First-principles data

With r2SCAN+rVV10, we obtain for K2Pu2HfTe6 in #12 an energy above the convex hull of 36 meV per atom, an E_coh per atom of 4.11 eV/atom, a ρ of 6.11 g cm⁻³ and a formation energy with SOC of -1.269 eV/atom.